First-principles data

[DFT (PBE)] tetragonal ZrGa3(100) [I4/mmm, #139], film thickness 7.8 Å: near-Fermi-level density of states (DOS, window half-width ≈ 0.2 eV) = 0.682 states/eV per atom